Simulation summary

Calculations on the band of the up-and-down vibration of H bonded to three Ru (one mode per cell) at the reacting site after the step H2O → OH* + H* (H2O dissociates at a bond to H) on clean Ru(0001) (A_cell = 1.0 nm²) with rev-vdW-DF2 (remark: not checked against measurements; the product may have lower forms) yield an IR intensity per cell from the dynamic dipole normal to the surface of 0.1 km/mol. With PBEsol, we obtain for the band of the Si-O stretch of OH bonded to Si (mixed with the bend of CH bonded to two C and Hf; motion of the slab's own bonds; the lower in wavenumber of 2 such; 2 modes per cell) at the reacting site after the step O-H* + HfCp(NMe2)3 → O-Hf(C5H5)(NMe2)2* + HNMe2 on (101) surface of α-cristobalite SiO2 with 4.9 Q³ silanols/nm² (A_cell = 1.6 nm²) (remark: not checked against measurements; the product may have lower forms; rough, from few k-points) an IR intensity per cell summed over both in-plane directions of 160 km/mol. Calculations on the band of the rock of NH2 bonded to Si (2 modes per cell) at the reacting site before the step N-H* + SiMe3Cl → N-SiMe2Cl* + CH4 on β-Si3N4(0001) with 6.0 NH2 and 6.0 NH per nm² (1.5 nm² cell) with r²SCAN+rVV10 (remark: not checked against measurements; less sure, as it couples to atoms that were held) yield an IR intensity per cell from the dynamic dipole normal to the surface of 5.4 km/mol. With r²SCAN+rVV10, we obtain for the band of the Ge-Cl stretch of Cl bonded to Ge (one mode per cell) at the reacting site before the step Cl* + H* → HCl(g) (at the two atoms of one dimer (Ge-Cl and Ge-H)) on Si(001)-2×1 without spectator adsorbates (A_cell = 2.4 nm²) (remark: not checked against measurements; this method's intensities are noisy on Si and Ge, and weak ones by twofold or more) an IR intensity per cell from the dynamic dipole normal to the surface of 15 km/mol.